Simulation summary

magnesium metavanadate (001) surface [C2/m, #12]
functional: r²SCAN
γ_surf: 0.51 J/m2

sodium dititanate (011) surface [Ima2, #46]
functional: r²SCAN
γ_surf: 0.97 J/m2

intermetallic VMo₇ (101) surface [P4/mmm, #123]
functional: r²SCAN
γ_surf: 3.32 J/m2

Zr3TaC4 [Pm-3m], (100) surface
functional: r²SCAN
γ_surf: 1.64 J/m2

B8 Ba24 Ir1 O24 Sb7 (0001) surface [P3̄m1, #164]
functional: r²SCAN
remark: may be polar
γ_surf: 0.72 J/m2

Cd1 Cu2 Ge4 S10 (114) surface [I4̄2d, #122]
functional: r²SCAN
remark: may be polar
γ_surf: 0.56 J/m2

intermetallic TaNi₂Pt (110) surface [I4/mmm, #139], without spin polarization
functional: r²SCAN
γ_surf: 2.59 J/m2

Na₂S·5H₂O (010) surface [Cmcm, #63]
functional: r²SCAN+rVV10
γ_surf: 0.44 J/m2

Ge2 O7 Tl2 (201̄) surface [C2/m, #12]
functional: r²SCAN
γ_surf: 0.86 J/m2

zirconium silicide (Zr₃Si₂) [P4/mbm, #127], (210) face
functional: r²SCAN
γ_surf: 2.23 J/m2

intermetallic MnCo₄Al₅ (111) surface [P4/mmm, #123]
functional: r²SCAN
γ_surf: 2.29 J/m2

intermetallic YMgNiBi₂ (011̄2) surface [R3m, #160], without spin polarization
functional: r²SCAN+rVV10
γ_surf: 0.98 J/m2

Ni2Pt2H [R-3m], (0001) surface
functional: r²SCAN
γ_surf: 1.21 J/m2

Y5Co4Ga3 [Pm], (100) surface
functional: r²SCAN
γ_surf: 1.15 J/m2

ZnCo2F6 [P42/mnm], (101) surface
functional: r²SCAN
γ_surf: 0.78 J/m2

thallium indium selenide (101) surface [I4̄2d, #122]
functional: r²SCAN+rVV10
remark: perhaps lowered by a distortion
γ_surf: 0.48 J/m2

Zr9O2N4 [P-3c1], (11-20) surface
functional: r²SCAN
γ_surf: 2.37 J/m2

BiOS [I4/mmm], (101) surface
functional: r²SCAN+rVV10
γ_surf: 0.61 J/m2

Pd6Zn2B [Fm-3m], (311) surface
functional: r²SCAN
γ_surf: 1.48 J/m2

Br1 La4 P1 Sc4 Se10 (001) surface [P1, #1]
functional: r²SCAN
remark: may be polar
γ_surf: 0.59 J/m2

InAlSe2 [I4/mcm], (310) surface
functional: r²SCAN+rVV10
γ_surf: 0.38 J/m2

scandium indium oxide (Sc₂InO) [Cmcm, #63], (010) face
functional: r²SCAN+rVV10
γ_surf: 1.19 J/m2

Li5NbO5 [C2/m], (010) surface
functional: r²SCAN
γ_surf: 0.63 J/m2

hafnium zirconium oxide (HfZr₃O₈) [I4̄2m, #121], (102) face
functional: r²SCAN
γ_surf: 1.81 J/m2

Os2 Se1 Si2 Te1 (102) surface [P2₁, #4]
functional: GGA-PBEsol
γ_surf: 1.44 J/m2

intermetallic Pt₈Cu₄Pb (110) surface [I4/mmm, #139]
functional: r²SCAN
γ_surf: 1.47 J/m2

C2 Li1 S2 Ta1 Ti1 Zr1 (0001) surface [R3̄m, #166]
functional: r²SCAN
γ_surf: 0.74 J/m2

As2 In5 P2 Sb1 (110) surface [C2, #5]
functional: r²SCAN+rVV10
γ_surf: 0.77 J/m2

scandium tungsten ruthenium boride (Sc₂WRu₅B₂) [P4/mbm, #127], (100) face
functional: r²SCAN
γ_surf: 2.56 J/m2

Al1 As2 In1 S2 Zn2 (001) surface [P2₁, #4]
functional: r²SCAN
γ_surf: 0.54 J/m2

calcium titanium oxide (CaTi₃O₇) [P2₁/m, #11], (201) face
functional: r²SCAN
γ_surf: 0.85 J/m2

intermetallic MoBe₂ (110) surface [Fd3̄m, #227]
functional: GGA-PBEsol
γ_surf: 3.44 J/m2